At the r²SCAN level, an O atom (bonded to 2 In and 2 Zn; 2.89 Å from the defect) at an O vacancy (charge 0; the missing O was bonded to 2 In, 1 Ga and 1 Zn; nearest metals Zn at 1.8 Å, Ga at 1.9 Å, In at 2.6 Å, In at 2.6 Å and Ga at 3.3 Å) in low-density amorphous InGaZnO₄ (4.75 g/cm³) (remark: not checked against measurements; a learned potential made the glass; with the core hole its sign may differ) shows an O 1s BE shift (initial state only) vs. mean O BE of the defect-free film of -0.35 eV and an O 1s binding energy shift in the initial-state approximation, relative to the same atom without the defect of 0.16 eV.